Calculated properties

Crystal, Case, Theory, Remark, "E_TS − E_IS, with the adsorbed reactant as initial state [eV]"
reaction Ni(Me-amd)2* → Ni(Me-amd)* + Me-amd* on Ni/Si-terminated NiSi(111) precovered with 7.8 Ni per nm², "1.54 nm² cell, Me-amd: N,N'-dimethylacetamidinate", rev-vdW-DF2, this method missed its lab check on clean surfaces' barriers; the surface itself rearranges; the saddle has no imaginary mode on a rigid slab, 0.47